When LiSr2AgAs2 (space group P-6m2) is calculated with BEEF-vdW, the energy of formation is -0.91 eV per atom.

When Ca6Te2Se3 (space group C2/m) is calculated with DFT (r2SCAN) (remark: doubtful), the hole mass (harmonic mean over directions) is 1.605 m_e.

Experimentally, ZrTe2 (P-3m1) has a density of 6.38 g/cm³. We ran r2SCAN+D3(BJ) on ZrTe2 (space group R-3m) and found that its lattice constant a is 3.984 Å, its lattice constant c is 41.09 Å, its density is 6.109 g/cm³ and its mean distance to the nearest neighbour is 2.902 Å.

We ran AM05 on TaWCo4 (space group Cmmm) (remark: doubtful: it includes the strain energy of another functional's geometry) and found that its energy of formation is 0.00 eV per atom.